First-principles data

elementary step N2H4(ad) → NH2NH(ad) + H(ad) on acac-modified Ir(211) (ligand density 1.6 nm⁻²), 1.82 nm² cell, acac: acetylacetonate by rev-vdW-DF2 (remark: this method missed its lab check on clean surfaces' barriers; the layer rearranges into a higher form than its reference, and a lower one may exist; the layer has a lower arrangement that the search missed; the layer rearranges into a lower form than its reference; the search may have missed a lower arrangement of the layer) → E_a from the adsorbed reactant 0.78 eV, reverse activation energy relative to the separately adsorbed products 1.08 eV
the reaction SiH2I2* → SiH2I* + I* on Ni-terminated δ-Ni2Si(100) (axes b < a < c) precovered with 22.9 Ni per nm², 1.05 nm² cell by optB88-vdW//rev-vdW-DF2 (remark: the same calculation in rev-vdW-DF2 missed its lab check on clean surfaces' barriers; an adsorbed state may be short-lived; the saddle is mainly another motion than the bond's breaking; further bonds break past the saddle) → reverse activation energy relative to the separately adsorbed products 2.47 eV